First-principles data

orthorhombic AgAl₃ (space group Cmmm), neutral silver-on-aluminum antisite (next to 4 Ag and 8 Al), 32-atom simulation cell / PBEsol / mean outward shift of the defect site's first shell of neighbours 0.003 Å / largest shift of a host atom 0.060 Å
tetragonal MoGeSi (space group I4mm), neutral missing molybdenum atom, 27-atom simulation cell / PBEsol / mean outward shift of the defect site's first shell of neighbours -0.019 Å / largest shift of a host atom 0.100 Å
TiGeO4 (space group Cmmm), neutral O vacancy (next to 1 Ge and 2 Ti), 24-atom cell / PBEsol / mean outward shift of the defect site's first shell of neighbours -0.150 Å / largest shift of a host atom 0.694 Å
trigonal ordered In₀.₅Ga₀.₅P₀.₅As₀.₅ (space group P3m1), neutral missing gallium atom, 36-atom simulation cell / PBE / mean outward shift of the defect site's first shell of neighbours -0.126 Å / largest shift of a host atom 0.342 Å
3C-aluminum nitride, neutral missing nitrogen atom, 32-atom simulation cell / r2SCAN / mean outward shift of the defect site's first shell of neighbours 0.006 Å / largest shift of a host atom 0.011 Å
hexagonal W₅Ge₃ (space group P6₃/mcm), neutral missing germanium atom, 32-atom simulation cell / PBEsol / mean outward shift of the defect site's first shell of neighbours -0.115 Å / largest shift of a host atom 0.306 Å
trigonal ordered MoS₀.₇₅Se₁.₂₅ (space group P3m1), neutral missing sulfur atom (site 3 of 3), 36-atom simulation cell / r2SCAN+D3(BJ) / mean outward shift of the defect site's first shell of neighbours 0.017 Å / largest shift of a host atom 0.116 Å
cubic V₂MoRu (space group Fm3̄m), neutral missing ruthenium atom, 32-atom simulation cell / r2SCAN / mean outward shift of the defect site's first shell of neighbours -0.040 Å / largest shift of a host atom 0.040 Å
trigonal WSiC₂ (space group P3m1), neutral tungsten-on-silicon antisite (site 1 of 2), 32-atom simulation cell / r2SCAN / mean outward shift of the defect site's first shell of neighbours 0.099 Å / largest shift of a host atom 0.257 Å
InAl3O6 (space group R3), neutral Al vacancy (site 2 of 3), 40-atom cell / PBE / mean outward shift of the defect site's first shell of neighbours 0.207 Å / largest shift of a host atom 0.295 Å
9R lithium metal (space group R3̄m), neutral vacancy (site 1 of 2), 48-atom simulation cell / PBEsol / mean outward shift of the defect site's first shell of neighbours -0.034 Å / largest shift of a host atom 0.069 Å
cubic Si₅C₃ (space group P4̄3m), neutral missing silicon atom (next to 4 Si), 32-atom simulation cell / r2SCAN / mean outward shift of the defect site's first shell of neighbours -0.115 Å / largest shift of a host atom 0.115 Å
orthorhombic silver(III) oxide (Ag₂O₃) (space group Fdd2), neutral missing oxygen atom (3-fold site), 30-atom simulation cell / PBEsol / mean outward shift of the defect site's first shell of neighbours -0.046 Å / largest shift of a host atom 0.707 Å
tetragonal Fe₁₂Pt₃Pd (space group I4/mmm), neutral missing iron atom (next to 8 Fe and 4 Pt), 32-atom simulation cell / PBEsol / mean outward shift of the defect site's first shell of neighbours -0.041 Å / largest shift of a host atom 0.100 Å
orthorhombic ordered LuAl₀.₅Ga₀.₅B₄ (space group Amm2), neutral missing lutetium atom, 24-atom simulation cell / r2SCAN / mean outward shift of the defect site's first shell of neighbours -0.017 Å / largest shift of a host atom 0.223 Å
rhombohedral LaYAl₂O₆ (space group R32), neutral aluminum-on-yttrium antisite, 40-atom simulation cell / PBEsol / mean outward shift of the defect site's first shell of neighbours -0.404 Å / largest shift of a host atom 0.404 Å